DFT results

Stillinger-Weber (force field) run on WMoTe2Se2, sheet finished: E_mix (reference: WMoTe4 and WMoSe4 sheets of the same type) = 26.01 meV atom⁻¹
PET-OMAD-S (machine-learned potential) run on WMoTeSe3, free-standing 2D crystal finished: E_mix (reference: WMoTe4 and WMoSe4 sheets of the same type) = -20.72 meV atom⁻¹
DFT-r2SCAN run on WMoTe3Se, free-standing 2D crystal finished: E_mix (reference: WMoTe4 and WMoSe4 sheets of the same type) = -12.36 meV atom⁻¹